[RPBE//r²SCAN+rVV10] Si(100)(2×1) with two H atoms per dimer (one on each Si), etch step H2O2(g) → OH (on the site's neighbour Si) + OH (on the site's own Si), with the surface's Si-Si parted (the first reaction of H2O2 near the Si-O back bond of (*O)2(*SiH)SiH; O inserted in two of its back bonds), 1.18 nm² slab model (remark: r2SCAN+rVV10 missed its lab check on barriers; another bond may react more easily): forward barrier from the adsorbed state = 0.41 eV, barrier height relative to the separated reactants = 0.58 eV, E_a,rev = 5.67 eV, overall activation energy (maximum energy increase from any state to any subsequent state) = 0.58 eV
[optB88-vdW//r²SCAN+rVV10] methylated a-SiO2 representing SiOCH, with surface densities of 2.8 nm⁻² for Si-CH3 and 1.4 nm⁻² for OH, reaction C5H10F3OSi* + H* → C5H11F3OSi at a full inhibitor layer of (dimethylamino)dimethyl(3,3,3-trifluoropropyl)silane (bound by SiMe2(C2H4CF3)(NMe2) + H* → SiC5H10F3* + C2H7N; 0.7 per nm²), slab cell with a surface area of 1.45 nm² (remark: r2SCAN+rVV10 missed its lab check on layers' densities and losses; a higher saddle may lie on the way; from a constrained structure, not a true saddle; one patch of a glass that a learned potential made; the saddle may be that of another motion; the slab may have a lower form): energy barrier to reaction = 5.90 eV
[r²SCAN+rVV10] bare TiN(100), reaction Ru(chd)(CO)3 → C9H7O3Ru* + H* (by C-H scission, on the surface's metal atoms; Ru(chd)(CO)3 = tricarbonyl(1,3-cyclohexadiene)ruthenium) at a full inhibitor layer of butanethiol (bound by BuSH → C4H9S* + ½ H2; 5.6 per nm²), 1.78 nm² cell (remark: not checked against measurements; from a constrained structure, not a true saddle; its electronic state is in doubt; the inhibitors move aside, over an unknown barrier; the reference layer relaxed to a lower form): activation energy E_a referenced to the adsorbed state = 5.52 eV
[HSE06-D3(BJ)//r²SCAN+rVV10 with a ωB97M-V cluster correction] β-Si3N4(0001) with 6.0 × 10¹⁴ OH/cm² and 6.0 × 10¹⁴ NH/cm², etch step (*N)2(*NH)SiF + H2O(g) → (*N)(*NH)SiF(OH) + *NH (H2O breaking the Si-N back bond (to *N)), 1.50 nm² slab model (remark: r2SCAN+rVV10 missed its lab check on barriers; a higher saddle may lie on the way; the saddle covers only a later part of the step; the saddle may be that of another motion; the surface is metastable, as it has a lower form): forward barrier from the adsorbed state = 1.85 eV, barrier height relative to the separated reactants = 1.32 eV
[RPBE//r²SCAN+rVV10] H-covered 2×2 GaP(001) surface, reaction PH3(g) + H* → PH2* + H2(g) (exchange with a surface group; the molecule's H atom bonds to the surface group's H atom, and the rest of the molecule stays on the surface) at a surface P atom, 1 H/dimer, cell area 1.18 nm² (remark: not checked against measurements): E_a (relative to the adsorbed state) = 1.83 eV, transition state energy with respect to the isolated reactants = 2.00 eV, reverse barrier from the adsorbed products = 1.42 eV, overall energy barrier including desorption (largest rise from any state to a later one) = 2.00 eV
[optB88-vdW//r²SCAN+rVV10] bare W(110), reaction MoCl5 → MoCl4* + Cl* at a full inhibitor layer of acetic acid (bound by AcOH → C2H3O2* + ½ H2; 7.4 per nm²), 1.48 nm² cell (remark: not checked against measurements; from a constrained structure, not a true saddle; the adsorbed precursor is ionized, so this holds only at about one per cell; the inhibitors move aside, over an unknown barrier): activation energy E_a referenced to the adsorbed state = 4.28 eV
[PBE0-D3(BJ) on r²SCAN+rVV10 geometries] PSG with a cation fraction P/(P + Si) of 1/9 (model Si32P4O74), reaction Si-O + HCl → Si-Cl + H-O of one molecule with one Si-O bond, for the bond with the lowest-energy transition state found (remark: barely checked against measurements; the glass is a bond-switching model; probably about 0.2 eV too low, to judge by coupled cluster on molecules): E_TS − E(lowest state of the molecule beside the bond) = 1.00 eV
[r²SCAN+rVV10] Si0.5Ge0.5(100)-(2×1) slab with every dimer atom bonded to a single H, etch step (*Ge)(*GeH)(*Si)SiH + HF(g) + H2O(g) → (*Ge)(*GeH)(*Si)SiF + H2(g) + H2O(g) (HF replacing H, with H2O as the proton's relay), bonded neighbors of one Si in the initial state: H (1.49 Å), Si (2.36 Å), Ge (2.40 Å), Ge (2.45 Å), lateral cell area 1.22 nm² (remark: this method missed its lab check on barriers; one random arrangement of the alloy): activation energy E_a, referenced to the adsorbed state = 1.01 eV, TS energy relative to separated reactants = 0.20 eV, reverse barrier from the adsorbed products = 1.63 eV, overall barrier including desorption (largest rise from any state to a later one) = 1.01 eV
[RPBE//r²SCAN+rVV10] hydroxylated m-HfO2(-111) (2.3 terminal OH nm⁻², 2.3 bridging OH nm⁻²), reaction O-H* + O-ZnEt* → (O)2Zn* + C2H6 (later ligand exchange; following O-H* + ZnEt2 → O-ZnEt* + C2H6; the grafted Zn is bonded to one O and one OH of the surface), lateral cell area of 1.31 nm² (remark: r2SCAN+rVV10 missed its lab check on barriers): ΔE‡ = 1.84 eV, reverse barrier from the adsorbed products = 1.19 eV
[r²SCAN+rVV10] Si(001)-(2×1):H surface, apart from the reacting sites, reaction Cl* + H* → HCl(g) (recombinative desorption) at the two atoms of one dimer (Si-Cl and C-H), lateral cell area of 2.36 nm² (remark: this method missed its lab check on barriers; a lower path may exist): ΔE‡ = 2.93 eV, reverse barrier from the adsorbed products = 0.11 eV, overall energy barrier including desorption (largest rise from any state to a later one) = 3.21 eV
[optB88-vdW//r²SCAN+rVV10] bare molybdenum(110), reaction NMe3 → C3H8N* + H* (by C-H scission; NMe3 = trimethylamine), slab cell with a surface area of 1.12 nm² (remark: r2SCAN+rVV10 missed its lab check on barriers): activation energy E_a referenced to the adsorbed state = 0.67 eV, TS energy relative to separated reactants = -0.56 eV
[HSE06-D3(BJ)//r²SCAN+rVV10] H/Ge(111) at a coverage of one H on every top-layer Ge atom, etch step (*Ge)3GeH + H2O(g) → (*Ge)3Ge(OH) + H2(g) (H2O replacing H), 1.25 nm² slab model (remark: r2SCAN+rVV10 missed its lab check on barriers): forward barrier from the adsorbed state = 1.85 eV, barrier height relative to the separated reactants = 1.72 eV, reverse barrier from the adsorbed products = 1.68 eV, overall energy barrier (largest increase from any state to a subsequent one, including desorption) = 1.85 eV
[r²SCAN+rVV10] clean C54-TiSi2(001), reaction Mo(C6H6)2 → C12H11Mo* + H* (by C-H scission), slab cell with a surface area of 1.57 nm² (remark: this method missed its lab check on barriers; a lower, reacted state exists; the saddle may be that of another motion; the slab has a lower form): activation energy E_a referenced to the adsorbed state = 1.57 eV
[HSE06-D3(BJ)//r²SCAN+rVV10] LaF3 (0001) surface, ligand transfer F* + SiCl4 → Cl* + SiFCl3, which hands Cl to a top La atom (originally bonded to 9 F), A = 1.33 nm² per surface cell (remark: r2SCAN+rVV10 missed its lab check on barriers; other bonds change too): activation energy E_a, referenced to the adsorbed state = 0.36 eV, TS energy relative to separated reactants = -0.40 eV, reverse barrier from the adsorbed products = 1.07 eV, overall barrier including desorption (largest rise from any state to a later one) = 0.73 eV
[HSE06-D3(BJ)//r²SCAN+rVV10] amorphous InGaZnO4 with 6.9 OH/nm², reaction O-GaEt2* + H2O → O-GaEt(OH)* + C2H6 (co-reactant's ligand exchange; following O-H* + GaEt3 → O-GaEt2* + C2H6; the grafted Ga is bonded to two O of the surface), lateral cell area of 1.16 nm² (remark: r2SCAN+rVV10 missed its lab check on barriers; a lower path may exist; one patch of a glass that a learned potential made; other bonds change too): E_a (relative to the adsorbed state) = 1.35 eV
[HSE06-D3(BJ)//r²SCAN+rVV10] otherwise H-covered GaN(0001) surface at +1.5% biaxial in-plane strain, reaction CH3* + H* → CH4(g) (recombinative desorption) at two neighbouring top atoms (Ga-CH3 and Ga-H), θ_H = 0.75 ML, cell area 1.08 nm² (remark: r2SCAN+rVV10 missed its lab check on barriers): ΔE‡ = 2.63 eV, reverse barrier from the adsorbed products = 0.65 eV